DFT results

According to r²SCAN + SOC, electrons in HgZn3S4 (space group Pmn21) has a S at carrier concentration 1e+18 cm⁻³ and T = 600 K of -365 μV/K, a S at carrier concentration 1e+19 cm⁻³ and T = 600 K of -180 μV/K and a S at carrier concentration 1e+20 cm⁻³ and T = 600 K of -58 μV/K.
At the r²SCAN + SOC level, CB electrons in Ca₂MgSbN (space group P4/mmm) (remark: The undoped crystal's own electrons and holes change the coefficient by 10 μV/K or more up to 10¹⁹ per cm³ at 300 K, up to 10¹⁹ at 600 K and up to 10²⁰ at 900 K, and the second set's often at heavier doping and lower temperature too. Those values, of which some even have their sign reversed, hang on the gap, and on giving electrons and holes the same relaxation time. r2SCAN usually makes a gap too narrow. HSE06 gives these bands a gap of 0.05 eV) shows a S at carrier concentration 1e+18 cm⁻³ and T = 600 K of 22 μV/K, a S at carrier concentration 1e+19 cm⁻³ and T = 600 K of -41 μV/K and a S at carrier concentration 1e+20 cm⁻³ and T = 600 K of -82 μV/K.
At the r²SCAN + SOC level, holes in ZnSb2F12 (space group P-1) (remark: The holes are so heavy that they may hop rather than move in bands, which the calculation assumes) shows a S at carrier concentration 1e+18 cm⁻³ and T = 600 K of 873 μV/K, a S at carrier concentration 1e+19 cm⁻³ and T = 600 K of 675 μV/K, a S at carrier concentration 1e+20 cm⁻³ and T = 600 K of 476 μV/K and a S at carrier concentration 1e+21 cm⁻³ and T = 600 K of 279 μV/K.
At the r²SCAN + SOC level, CB electrons in ordered WSe₀.₅S₁.₅ (space group Pm) (remark: The undoped crystal's own electrons and holes change the coefficient by 10 μV/K or more up to 10¹⁸ per cm³ at 900 K, and the second set's often at heavier doping and lower temperature too. Those values hang on the gap, and on giving electrons and holes the same relaxation time. r2SCAN usually makes a gap too narrow. HSE06 gives these bands a gap of 1.39 eV) shows a S at carrier concentration 1e+18 cm⁻³ and T = 600 K of -629 μV/K, a S at carrier concentration 1e+19 cm⁻³ and T = 600 K of -432 μV/K, a S at carrier concentration 1e+20 cm⁻³ and T = 600 K of -247 μV/K and a S at carrier concentration 1e+21 cm⁻³ and T = 600 K of -121 μV/K.
According to HSE06 + SOC, CB electrons in Cu₂MoO₄ (space group Fd3̄m) has a S at carrier concentration 1e+18 cm⁻³ and T = 600 K of -807 μV/K, a S at carrier concentration 1e+19 cm⁻³ and T = 600 K of -609 μV/K, a S at carrier concentration 1e+20 cm⁻³ and T = 600 K of -412 μV/K and a S at carrier concentration 1e+21 cm⁻³ and T = 600 K of -228 μV/K.
According to r²SCAN + SOC, holes in BaMg2Hf2O7 (space group I4/mmm) has a S at carrier concentration 1e+18 cm⁻³ and T = 600 K of 724 μV/K, a S at carrier concentration 1e+19 cm⁻³ and T = 600 K of 525 μV/K, a S at carrier concentration 1e+20 cm⁻³ and T = 600 K of 328 μV/K and a S at carrier concentration 1e+21 cm⁻³ and T = 600 K of 135 μV/K.
According to HSE06 + SOC, CB electrons in LiLaGe₂ (space group Pnma) has a S at carrier concentration 1e+18 cm⁻³ and T = 600 K of 6 μV/K, a S at carrier concentration 1e+19 cm⁻³ and T = 600 K of 6 μV/K, a S at carrier concentration 1e+20 cm⁻³ and T = 600 K of 5 μV/K and a S at carrier concentration 1e+21 cm⁻³ and T = 600 K of -5 μV/K.
According to HSE06 + SOC, mobile holes (h⁺) in LaSnSbO₆ (space group P312) has a S at carrier concentration 1e+18 cm⁻³ and T = 600 K of 833 μV/K, a S at carrier concentration 1e+19 cm⁻³ and T = 600 K of 634 μV/K, a S at carrier concentration 1e+20 cm⁻³ and T = 600 K of 436 μV/K and a S at carrier concentration 1e+21 cm⁻³ and T = 600 K of 238 μV/K.
At the r²SCAN + SOC level, CB electrons in Pb₂HgO₂Cl₂ (space group C2/m) shows a S at carrier concentration 1e+18 cm⁻³ and T = 600 K of -608 μV/K, a S at carrier concentration 1e+19 cm⁻³ and T = 600 K of -412 μV/K, a S at carrier concentration 1e+20 cm⁻³ and T = 600 K of -227 μV/K and a S at carrier concentration 1e+21 cm⁻³ and T = 600 K of -86 μV/K.
At the HSE06 + SOC level, holes in BaSiN2 (space group Cmce) shows a S at carrier concentration 1e+18 cm⁻³ and T = 600 K of 676 μV/K, a S at carrier concentration 1e+19 cm⁻³ and T = 600 K of 478 μV/K, a S at carrier concentration 1e+20 cm⁻³ and T = 600 K of 290 μV/K and a S at carrier concentration 1e+21 cm⁻³ and T = 600 K of 134 μV/K.
At the HSE06 + SOC level, mobile holes (h⁺) in AgMg₂F₅ (space group Cmcm) shows a S at carrier concentration 1e+18 cm⁻³ and T = 600 K of 799 μV/K, a S at carrier concentration 1e+19 cm⁻³ and T = 600 K of 600 μV/K, a S at carrier concentration 1e+20 cm⁻³ and T = 600 K of 402 μV/K and a S at carrier concentration 1e+21 cm⁻³ and T = 600 K of 203 μV/K.
According to r²SCAN + SOC, CB electrons in ordered Hg₀.₂Cd₀.₈Se (space group R3m) (remark: The undoped crystal's own electrons and holes change the coefficient by 10 μV/K or more up to 10¹⁸ per cm³ at 900 K, and the second set's often at heavier doping and lower temperature too. Those values hang on the gap, and on giving electrons and holes the same relaxation time. r2SCAN usually makes a gap too narrow. HSE06 gives these bands a gap of 0.86 eV) has a S at carrier concentration 1e+18 cm⁻³ and T = 600 K of -243 μV/K and a S at carrier concentration 1e+19 cm⁻³ and T = 600 K of -100 μV/K.
According to r²SCAN + SOC, electrons in SrV2O6 (space group C2/c) has a S at carrier concentration 1e+18 cm⁻³ and T = 600 K of -806 μV/K, a S at carrier concentration 1e+19 cm⁻³ and T = 600 K of -608 μV/K, a S at carrier concentration 1e+20 cm⁻³ and T = 600 K of -410 μV/K and a S at carrier concentration 1e+21 cm⁻³ and T = 600 K of -218 μV/K.
At the r²SCAN + SOC level, electrons in MgS (space group R3m) shows a S at carrier concentration 1e+18 cm⁻³ and T = 600 K of -424 μV/K, a S at carrier concentration 1e+19 cm⁻³ and T = 600 K of -233 μV/K and a S at carrier concentration 1e+20 cm⁻³ and T = 600 K of -95 μV/K.
At the r²SCAN + SOC level, electrons in HgZnSe2 (space group Pmn21) (remark: The undoped crystal's own electrons and holes change the coefficient by 10 μV/K or more up to 10¹⁸ per cm³ at 600 K and up to 10¹⁸ at 900 K, and the second set's often at heavier doping and lower temperature too. Those values hang on the gap, and on giving electrons and holes the same relaxation time. r2SCAN usually makes a gap too narrow. HSE06 gives these bands a gap of 0.82 eV) shows a S at carrier concentration 1e+18 cm⁻³ and T = 600 K of -210 μV/K and a S at carrier concentration 1e+19 cm⁻³ and T = 600 K of -91 μV/K.
According to HSE06 + SOC, mobile holes (h⁺) in cubic PbTiO₃ has a S at carrier concentration 1e+18 cm⁻³ and T = 600 K of 588 μV/K, a S at carrier concentration 1e+19 cm⁻³ and T = 600 K of 391 μV/K, a S at carrier concentration 1e+20 cm⁻³ and T = 600 K of 202 μV/K and a S at carrier concentration 1e+21 cm⁻³ and T = 600 K of 67 μV/K.
At the HSE06 + SOC level, CB electrons in LaAlTeO₆ (space group P3̄1c) shows a S at carrier concentration 1e+18 cm⁻³ and T = 600 K of -531 μV/K, a S at carrier concentration 1e+19 cm⁻³ and T = 600 K of -335 μV/K, a S at carrier concentration 1e+20 cm⁻³ and T = 600 K of -157 μV/K and a S at carrier concentration 1e+21 cm⁻³ and T = 600 K of -56 μV/K.
According to r²SCAN + SOC, CB electrons in Hg₂CdS₃ (space group Cmc2₁) (remark: The undoped crystal's own electrons and holes change the coefficient by 10 μV/K or more up to 10¹⁸ per cm³ at 900 K, and the second set's often at heavier doping and lower temperature too. Those values hang on the gap, and on giving electrons and holes the same relaxation time. r2SCAN usually makes a gap too narrow. HSE06 gives these bands a gap of 1.02 eV) has a S at carrier concentration 1e+18 cm⁻³ and T = 600 K of -248 μV/K and a S at carrier concentration 1e+19 cm⁻³ and T = 600 K of -105 μV/K.
At the r²SCAN + SOC level, holes in Ba2DyNbO6 (space group Fm-3m) shows a S at carrier concentration 1e+18 cm⁻³ and T = 600 K of 823 μV/K, a S at carrier concentration 1e+19 cm⁻³ and T = 600 K of 625 μV/K, a S at carrier concentration 1e+20 cm⁻³ and T = 600 K of 427 μV/K and a S at carrier concentration 1e+21 cm⁻³ and T = 600 K of 230 μV/K.
At the HSE06 + SOC level, electrons in MgCd3O4 (space group P-43m) shows a S at carrier concentration 1e+18 cm⁻³ and T = 600 K of -403 μV/K, a S at carrier concentration 1e+19 cm⁻³ and T = 600 K of -213 μV/K and a S at carrier concentration 1e+20 cm⁻³ and T = 600 K of -72 μV/K.
At the HSE06 + SOC level, CB electrons in Ba₄SnF₁₀ (space group I4/m) shows a S at carrier concentration 1e+18 cm⁻³ and T = 600 K of -703 μV/K, a S at carrier concentration 1e+19 cm⁻³ and T = 600 K of -505 μV/K, a S at carrier concentration 1e+20 cm⁻³ and T = 600 K of -308 μV/K and a S at carrier concentration 1e+21 cm⁻³ and T = 600 K of -119 μV/K.
At the r²SCAN + SOC level, CB electrons in Na₂AgSb (space group Cmcm) (remark: The undoped crystal's own electrons and holes change the coefficient by 10 μV/K or more up to 10¹⁸ per cm³ at 900 K, and the second set's often at heavier doping and lower temperature too. Those values hang on the gap, and on giving electrons and holes the same relaxation time. r2SCAN usually makes a gap too narrow. HSE06 gives these bands a gap of 0.99 eV) shows a S at carrier concentration 1e+18 cm⁻³ and T = 600 K of -552 μV/K, a S at carrier concentration 1e+19 cm⁻³ and T = 600 K of -357 μV/K, a S at carrier concentration 1e+20 cm⁻³ and T = 600 K of -181 μV/K and a S at carrier concentration 1e+21 cm⁻³ and T = 600 K of -60 μV/K.
At the r²SCAN + SOC level, holes in MgGeF6 (space group Fm-3m) shows a S at carrier concentration 1e+18 cm⁻³ and T = 600 K of 868 μV/K, a S at carrier concentration 1e+19 cm⁻³ and T = 600 K of 669 μV/K, a S at carrier concentration 1e+20 cm⁻³ and T = 600 K of 471 μV/K and a S at carrier concentration 1e+21 cm⁻³ and T = 600 K of 272 μV/K.
At the HSE06 + SOC level, CB electrons in C₂H₄N₈O₂Rb₂ (space group P2₁/c) (remark: The electrons are so heavy that they may hop rather than move in bands, which the calculation assumes) shows a S at carrier concentration 1e+18 cm⁻³ and T = 600 K of -741 μV/K, a S at carrier concentration 1e+19 cm⁻³ and T = 600 K of -542 μV/K, a S at carrier concentration 1e+20 cm⁻³ and T = 600 K of -344 μV/K and a S at carrier concentration 1e+21 cm⁻³ and T = 600 K of -142 μV/K.